Crystal; Space group; Theory; Result
Bi2CuInSe5; Cmc21; r²SCAN+rVV10; "average Bader volume of Bi 25.2 Å³; average Bader volume of Cu 14.2 Å³; average Bader volume of In 17.7 Å³; average Bader volume of Se 29.1 Å³"
tetragonal Zn2Rh5U; I4/mmm, No. 139; DFT (r2SCAN); "U 6d PDOS per atom integrated over occupied states 3.2; band center ε_6d − EF of occupied U states -3.52 eV; U 5f PDOS per atom integrated over occupied states 2.8; band center ε_5f − EF of occupied U states -1.94 eV; Rh 4d PDOS per atom integrated over occupied states 8.3; band center ε_4d − EF of occupied Rh states -2.76 eV"
monoclinic IrHg2Br8; C2/m, No. 12; r²SCAN+rVV10; "average net Bader charge per Hg atom 0.73 e; average net Bader charge per Ir atom 0.82 e; average net Bader charge per Br atom -0.29 e"
C32H28Cl2CuN4O2; P-1; r²SCAN+rVV10 shifted to the HSE06 gap; "refractive index in the long-wavelength limit 1.84; electronic dielectric constant 3.38; refractive index at 589 nm 1.91; zero-frequency electronic birefringence Δn(0) 0.247; Δn(589 nm) 0.302; photon energy at which the direct absorption coefficient reaches 1 μm⁻¹ 2.93 eV"